Computed values

Formula & System & Theory & Remark & log10 of the site-normalized net reaction rate in s⁻¹ at 150 °C, with competing channels neglected & log10 of the site-normalized net reaction rate in s⁻¹ at 250 °C, with competing channels neglected & log10 of the site-normalized net reaction rate in s⁻¹ at 350 °C, with competing channels neglected & log10 of the site-normalized net reaction rate in s⁻¹ at 450 °C, with competing channels neglected \\
\hline
OH-terminated amorphous HfO₂ (6.7 OH nm⁻²) & reaction O-H* + MoO2Cl2 → O-MoO2Cl* + HCl, A = 1.19 nm², P = 10 Pa & transition-state theory on rev-vdW-DF2//r²SCAN+rVV10 & this method missed its lab check on sticking probabilities; a lower path may exist; one patch of a glass that a learned potential made; with estimated vibrations & 4.2 & 4.2 & 4.2 & 4.0 \\